Computed values

* gas-phase oxidative addition IrCp + NH3 → IrH(NH2)Cp: CCSD(T)//ωB97X-D3(BJ) (remark: the same calculation in ωB97M-V missed its lab check on activation energies; strong spin-orbit coupling is left out; its basis overbinds saddles with such heavy atoms, so the barrier is probably too low) ΔH‡ (298 K, singlet path, vs. separated reactants) -100.1 kJ/mol
* homogeneous gas-phase step Rh(Me-amd)(CO)2 + F ⟶ Rh(CH3NC(CH3)NCH2)(CO)2 + HF, with Me-amd = N,N'-dimethylacetamidinate, Me-amd: N,N'-dimethylacetamidinate: PW6B95-D3(BJ)//ωB97X-D3(BJ) (remark: the same calculation in ωB97M-V missed its lab check on activation energies; a lower saddle may exist) activation enthalpy at 298 K relative to the separated reactants on the doublet surface -132.8 kJ/mol